DFT results

formula & symmetry & theory & result \\
\hline
ordered ZnSe$_{0.5}$Te$_{0.5}$ & R3m & PET-OMat-S (machine-learned potential) & mean atomic volume 27 Å³ per atom \\
ordered Zr$_{0.5}$Ti$_{0.5}$N & P4/mmm & PBEsol & cell length a 3.115 Å; unit-cell parameter c 4.395 Å; density 6.505 g/cc; mean nearest-neighbour distance 2.198 Å \\
Ta3Nb2VN6 & Pm & PBE & mean atomic volume 11 Å³ per atom \\
GaC$_2$N & P222$_1$ & HSE06@PBE & computed smallest direct gap 1.730 eV \\